Simulation summary

Calculations on WPtAl₂ (P4/mmm) with r2SCAN yield an energy of formation of -0.45 eV per atom. Calculations on MoFe₃Si₂ (P4/mmm) with HSE06 yield an energy of formation of 0.24 eV per atom. With PET-MAD-S 1.6 (machine-learned potential), we obtain for BeAg₂I₄ (I-42m) an energy of formation of -0.59 eV per atom. Calculations on Sc₂Nb₂O₇ (C2/m) with HSE06 yield an energy of formation of -3.06 eV per atom. Calculations on CsRhTe₂ (R-3m) with PBEsol yield an energy of formation of -0.61 eV per atom. With LAK, we obtain for Mg₄IrAgSn₂ (P-6m2) (remark: doubtful: it includes the strain energy of another functional's geometry) an energy of formation of -0.18 eV per atom. With rVV10, we obtain for Al₂TeSBr₂ (P-1) an energy of formation of -1.08 eV per atom. Calculations on SrPt2Au3 (P6/mmm) with r2SCAN+SOC yield an energy of formation of -0.47 eV per atom. With GAM, we obtain for Mg₃Y₃RhSi₂ (P-62m) an energy of formation of -0.39 eV per atom. With BLYP, we obtain for Tl₂H₂I₃Br (Fmm2) (remark: doubtful: it includes the strain energy of another functional's geometry) an energy of formation of -0.40 eV per atom. Calculations on MgPb₅ZnTe₇ (R3m) with PBEsol+D3 (remark: doubtful: it includes the strain energy of another functional's geometry) yield an energy of formation of -0.17 eV per atom. Calculations on ZnCd3Hg2Se4Te2 (Cm) with r2SCAN yield an energy of formation of -0.53 eV per atom. Calculations on LiY₂RuO₆ (P2₁/c) with SOGGA (remark: not the ground state; doubtful: it includes the strain energy of another functional's geometry) yield an energy of formation of -2.51 eV per atom. Calculations on HfRuSi (Pnma) with PBEsol yield an energy of formation of -0.95 eV per atom. With PBEsol, we obtain for ordered Si₀.₂Ge₀.₈ (R3m) an energy of formation of 0.01 eV per atom. With r2SCAN, we obtain for ordered In₀.₅Ga₀.₅P (Pmc2₁) an energy of formation of -0.42 eV per atom. With PBEsol, we obtain for Zr₂Pd₃Si (R-3m) an energy of formation of -0.72 eV per atom. Calculations on PtAu₃ (P4/mmm) with r2SCAN yield an energy of formation of 0.02 eV per atom. Calculations on HfNbMo (Imma) with r2SCAN+SOC yield an energy of formation of -0.10 eV per atom. With PBEsol, we obtain for AuGaSe₂ (I-42d) an energy of formation of -0.29 eV per atom. Calculations on MnFeAl₂ (P4/mmm) with r2SCAN (remark: doubtful: it relaxed to a cell whose proportions differ from the given one's by over 8%) yield an energy of formation of -0.22 eV per atom. Calculations on NiPt₃Al₈ (Pm-3m) with OFR2 yield an energy of formation of -0.81 eV per atom. Calculations on SrPb5Si2Cl4 (C2/m) with PET-MAD-S 1.6 (machine-learned potential) yield an energy of formation of -0.76 eV per atom. Calculations on In₃Al₂N₃P₂ (Cm) with r2SCAN+D3(BJ)-ATM yield an energy of formation of -0.47 eV per atom. With PET-OMat-S (machine-learned potential), we obtain for HfZrNb₂V₄Ge₄ (I4mm) an energy of formation of -0.56 eV per atom. Calculations on VRh₃ (Pm-3m) with PBEsol yield an energy of formation of -0.40 eV per atom. Calculations on Ti₄O₂PSe (P-6m2) with MACE-MPA-0 (machine-learned potential) yield an energy of formation of -1.75 eV per atom. With SevenNet-l3i5 (machine-learned potential), we obtain for Pt3Zn2Sb (P-3m1) an energy of formation of -0.34 eV per atom. Calculations on Ir₃PtGa₄ (P4/mmm) with PBEsol yield an energy of formation of -0.43 eV per atom. With r2SCAN, we obtain for YPd₅Sn (P4/mmm) an energy of formation of -0.72 eV per atom. Calculations on Ca₃ZnO₄ (Pm) with PBEsol yield an energy of formation of -2.52 eV per atom. With r2SCAN, we obtain for InYO₂ (P6₃/mmc) an energy of formation of -1.83 eV per atom.